{"formula": "the aqueous oxidation of the Si-H bond of Si(SiH3)(SnH3)(OH)-H (a cluster model of SiGeSn) by HO2⁻", "case": "3 further explicit waters, etchant at 1 mol/L, multistep oxidation", "xc": "ωB97M-V/SMD//B3LYP-D4", "remark": "this method missed its lab check; probably too high, as this functional overestimates saddles with a long O-O bond", "Gibbs energy barrier at 25 °C (largest rise from the reactants or any minimum reached first) [kJ/mol]": 70.8, "log10 of the Eyring rate per bond in s⁻¹ (25 °C, 1 mol/L of etchant)": 0.4, "log10 of the second-order Eyring rate constant per bond in L mol⁻¹ s⁻¹ (25 °C, dilute limit)": 1.8}
{"formula": "wet-etch step in which aqueous F⁻ breaks the Si-C bond of the SiC or SiCO model cluster Si(OH)3-CH2SiH3", "case": "explicit solvation by 3 further H2O, 1 mol dm⁻³ etchant, by an associative mechanism", "xc": "DLPNO-CCSD(T)/CBS//B3LYP-D4 plus ωB97M-V/SMD solvation", "remark": "this method missed its lab check", "Gibbs energy barrier at 25 °C (largest rise from the reactants or any minimum reached first) [kJ/mol]": 136.8, "log10 of the Eyring rate per bond in s⁻¹ (25 °C, 1 mol/L of etchant)": -11.2}